{"formula": "Ba2ZrNbO6", "sg": "P4/mmm", "xc": "GGA-PBEsol", "a-axis length [Å]": 4.129, "unit-cell parameter c [Å]": 8.278}
{"formula": "HgCd₅S₆", "sg": "Pm, monoclinic", "case": "neutral missing S atom (site 3 of 6), 24-atom host supercell, chemical potentials taken from the elemental phases", "xc": "MS2", "remark": "doubtful: it includes the strain energy of another functional's geometry", "energy of formation [eV]": 1.69}
{"formula": "HfWO4", "sg": "Cmmm", "case": "(010) surface, 10.5 Å film", "xc": "GGA-PBE", "calculated energy gap [eV]": 0.00}
{"formula": "ordered Hf₀.₅Zr₀.₅S₂(100) surface", "sg": "I4̄m2, tetragonal", "case": "7.6 Å thin film", "xc": "GGA-PBEsol", "electron affinity χ [eV]": 5.04}
{"formula": "Ti₃SrBa₂O₉", "sg": "P4mm, tetragonal", "case": "Ga replacing Ti (site 2 of 3), substitution level 1/6", "xc": "GGA-PBE", "remark": "doubtful: the moment doesn't fit the electron count, so bands are partly filled on this k-mesh", "total spin magnetic moment of the cell [Bohr magnetons]": 0.544, "max. atomic spin moment ms [Bohr magnetons]": 0.065}
{"formula": "Al4AsP3", "sg": "P-43m", "xc": "LDA", "orientationally averaged effective hole mass (harmonic average) [m_0]": 0.313, "arithmetic mean of the Voigt and Reuss shear moduli [GPa]": 45.63, "Young's modulus E in the Hill approximation [GPa]": 116.4, "frequency of the highest optical mode at Γ in the computed cell [1/cm]": 430.3, "E_mix (ref. AlP and AlAs, both F4̄3m) [meV atom⁻¹]": 4.805, "Voigt-Reuss-Hill Poisson ratio ν_VRH": 0.276}
{"formula": "Al₂ScInO₆(001) surface", "sg": "P2₁/c, monoclinic", "case": "10.3 Å thin film", "xc": "vdW-DF-cx", "VBM depth below vacuum [eV]": 6.99}
{"formula": "HfTa2C3", "sg": "C2/m", "case": "V substituting for Ta, 1 in 10", "xc": "r²SCAN", "a-axis length [Å]": 5.513, "unit-cell edge length b [Å]": 9.542, "unit-cell parameter c [Å]": 3.181, "mean dopant–neighbour distance over the 6 closest atoms [Å]": 2.228, "ΔV_atom/V_atom [%]": -0.932}
{"formula": "GeSb₂Se₄", "case": "As replacing Se (next to 3 Sb) in a sheet, in-plane strain εxx = εyy = +2.4%, 25% As", "xc": "rev-vdW-DF2", "a-axis length [Å]": 4.083, "vertical height h between the lowest and highest atoms [Å]": 10.21, "mean dopant–neighbour distance over the 3 closest atoms [Å]": 2.753, "per-atom area change ΔA/A0 [%]": 0.000}
{"formula": "Cu₂ZnCa₃O₆", "sg": "P2/m, monoclinic", "case": "N replacing O (site 3 of 4), dopant: N, 8.33%", "xc": "r²SCAN", "average DOS within approximately ±0.4 eV of the Fermi level [states/eV per atom]": 0.248}
{"formula": "NiPdSi₂(110) surface", "sg": "Pmm2, orthorhombic", "case": "9.1 Å thin film", "xc": "r²SCAN", "surface energy [J/m2]": 0.84}
{"formula": "WGeSi", "sg": "I4mm, tetragonal", "xc": "PET-OMAD-S (machine-learned potential)", "lowest Γ-point phonon frequency excluding acoustic modes (imaginary reported as negative) [1/cm]": 183.2}
{"formula": "HP3-silicon(IV) sulfide(110) surface", "case": "7.6 Å thin film", "xc": "GGA-PBE", "VBM depth below vacuum [eV]": 6.76}
{"formula": "GaInS₃(100) surface", "sg": "C2/m, monoclinic", "case": "8.0 Å thin film", "xc": "r²SCAN", "VBM depth below vacuum [eV]": 7.07}
{"formula": "ordered Sc₀.₅Al₀.₅N(112̄0) surface", "sg": "P3m1, trigonal", "case": "10.0 Å thin film", "xc": "revPBE", "VBM depth below vacuum [eV]": 4.12}
{"formula": "ordered In₁.₅Al₀.₅O₃", "sg": "R3, rhombohedral", "case": "neutral missing In atom (site 1 of 3), 40-atom host supercell, chemical potentials taken from the elemental phases", "xc": "GGA-PBEsol", "remark": "doubtful: it includes the strain energy of another functional's geometry", "energy of formation [eV]": 8.32}
{"formula": "cadmium metastannate", "sg": "C2/m, monoclinic", "xc": "revPBE", "remark": "doubtful", "orientationally averaged effective hole mass (harmonic average) [m_0]": 2.708}
{"formula": "ordered Cd₀.₅Hg₀.₅Br₂", "sg": "C2/m, monoclinic", "case": "sheet, 2 ML", "xc": "PBEsol+D3(BJ)", "calculated minimum direct energy gap [eV]": 1.987}
{"formula": "C11b Cr2Al", "sg": "I4/mmm", "case": "(110) surface, 8.3 Å film", "xc": "LDA", "remark": "doubtful", "calculated energy gap [eV]": 0.00}
{"formula": "lautite (CuAsS)", "case": "Te replacing S, substitution level 1/8", "xc": "r²SCAN", "a-axis length [Å]": 11.46, "unit-cell edge length b [Å]": 3.819, "unit-cell parameter c [Å]": 5.459, "mean dopant–neighbour distance over the 4 closest atoms [Å]": 2.549, "ΔV_atom/V_atom [%]": 3.258}
{"formula": "NaLaOSe", "sg": "R3m", "case": "As substituting for Se, 1 in 13", "xc": "optB88-vdW", "total spin magnetic moment of the cell [Bohr magnetons]": 1, "max. atomic spin moment ms [Bohr magnetons]": 0.561}
{"formula": "Ru₂YSi₂", "sg": "I4/mmm, tetragonal", "case": "Zr replacing Y, substitution level 1/5", "xc": "WC", "remark": "doubtful: it includes the strain energy of another functional's geometry", "substitution energy [eV]": 0.70}
{"formula": "ZnCd₂Te₃", "sg": "P3m1, trigonal", "case": "neutral missing Cd atom (site 1 of 2), 24-atom supercell", "xc": "GGA-PBE", "remark": "doubtful: the moment doesn't fit the electron count, so bands are partly filled on this k-mesh", "calculated maximum bandgap in the neighbourhood of the Fermi energy [eV]": 0.689, "calculated electronic gap between occupied and empty levels [eV]": 0.000}
{"formula": "15R-ZnS", "sg": "R3m", "xc": "GGA-PBE", "formation enthalpy [eV/atom]": -0.80, "observed": "ZnS (F-43m): formation enthalpy = -205.98 kJ/mol, or -1.0674 eV/atom (298 K, more stable of two crystalline forms)"}
{"formula": "AlInCdO₄", "sg": "R3m, rhombohedral", "xc": "GGA-PBE", "volume per atom [Å³ per atom]": 12.7}
{"formula": "Mo4Te3S5", "sg": "Cm", "xc": "PBE+D3(BJ)", "formation enthalpy [eV/atom]": -0.71}
{"formula": "In3AlN4", "sg": "Cm", "xc": "MACE-MPA-0 (machine-learned potential)", "volume per atom [Å³ per atom]": 14.6}
{"formula": "NbTiC(112̄0) surface", "sg": "P3m1, trigonal", "case": "6.1 Å thin film", "xc": "r²SCAN", "electron work function [eV]": 3.22}
{"formula": "zirconium disilicide", "sg": "C2/c, monoclinic", "xc": "PW91", "average DOS within approximately ±0.4 eV of the Fermi level [states/eV per atom]": 0.251}
{"formula": "Mn₃Ge(0001) surface", "sg": "P6₃/mmc, hexagonal", "case": "8.3 Å thin film", "xc": "GGA-PBE", "electron work function [eV]": 4.54}
{"formula": "ordered In₁.₅Ga₀.₅O₃", "sg": "R3, rhombohedral", "xc": "LAK", "remark": "doubtful: it includes the strain energy of another functional's geometry", "formation enthalpy [eV/atom]": -2.02}
{"formula": "WNbSe₄", "case": "Bi replacing Nb in a sheet, dopant: Bi, 25%", "xc": "r²SCAN", "vertical height h between the lowest and highest atoms [Å]": 3.460, "mean dopant–neighbour distance over the 6 closest atoms [Å]": 2.832, "per-atom area change ΔA/A0 [%]": 3.647}